First-principles data

crystal & symmetry & system & functional & remark & electronic band gap from the Hammer–Hansen–Nørskov (RPBE) functional [eV] \\
\hline
Ti5Al3N3 & P3m1 & compare: mixture & RPBE & - & 0.00 \\
Zn12Sr & No. 226 & compare: mixture & RPBE & - & 0.00 \\
Mg23Tb6 & No. 225 & compare: mixture & RPBE & 4f levels left out & 0.00 \\
Sn16OTe15 & No. 229 & compare: mixture & RPBE & - & 0.00 \\
Nb8Ba3HO13 & No. 65 & compare: mixture & RPBE & - & 0.00 \\
Al7Ga8Ag15LaLiSe32 & No. 3 & compare: mixture & RPBE & - & 0.79 \\
Ti2BO & No. 63 & compare: mixture & RPBE & - & 0.00 \\
In7Sc6BaTe14 & No. 148 & compare: mixture & RPBE & - & 0.00 \\